{"formula": "monoclinic HfO2", "case": "complex of silicon at the hafnium position and tin at the hafnium position, charge -2, C1 symmetry, atom: the defect's Si, with 4 O as neighbours", "xc": "r2SCAN", "remark": "the structure may be metastable in r2SCAN", "Einstein frequency along the stiffest axis (all other atoms fixed) [cm-1]": 621, "Einstein wavenumber along the intermediate principal axis (all other atoms fixed) [cm-1]": 596, "Einstein-oscillator wavenumber ν̃_E for one atom vibrating along its axis of smallest force constant in an otherwise rigid lattice [cm-1]": 556}
{"formula": "4H-SiC", "sg": "P63mc, no. 186", "case": "complex of nitrogen at the carbon position and a vacancy on the silicon sublattice, 4H polytype, charge -2, C1 but nearly Cs symmetry, atom: the defect's N, with 3 Si as neighbours", "xc": "HSE06 at r²SCAN's lattice", "Einstein frequency along the stiffest axis (all other atoms fixed) [cm-1]": 781}
{"formula": "diamond cubic Si", "case": "interstitial beryllium atom, charge +2, Td symmetry, atom: the defect's Be, with 10 Si as neighbours", "xc": "RPBE at r²SCAN's lattice", "Einstein wavenumber ν̃_E in the stiffest direction with the remaining atoms held fixed (supercell of 64 sites, one k-point) [cm-1]": 250}
{"formula": "beta-Si3N4", "case": "complex of carbon at the nitrogen position and phosphorus at the silicon position, charge +1, Cs symmetry, atom: the defect's C, with 1 P and 2 Si as neighbours", "xc": "RPBE at r²SCAN's lattice", "Einstein frequency along the stiffest axis (all other atoms fixed) [cm-1]": 914}
{"formula": "alpha-quartz SiO2", "sg": "P3221, no. 154", "case": "complex of aluminum at the silicon position and gallium at the silicon position, charge -1, C1 symmetry, atom: the defect's Al, with 4 O as neighbours", "xc": "r2SCAN", "Einstein frequency along the stiffest axis (all other atoms fixed) [cm-1]": 618, "Einstein wavenumber along the intermediate principal axis (all other atoms fixed) [cm-1]": 568, "Einstein-oscillator wavenumber ν̃_E for one atom vibrating along its axis of smallest force constant in an otherwise rigid lattice [cm-1]": 429}
{"formula": "alpha-Al2O3", "sg": "R-3c", "case": "N on O's site next to interstitial H, charge +1, C1 symmetry, atom: the defect's N, with 1 H and 4 Al as neighbours", "xc": "r2SCAN", "Einstein frequency along the stiffest axis (all other atoms fixed) [cm-1]": 893, "Einstein wavenumber along the intermediate principal axis (all other atoms fixed) [cm-1]": 639, "Einstein-oscillator wavenumber ν̃_E for one atom vibrating along its axis of smallest force constant in an otherwise rigid lattice [cm-1]": 464}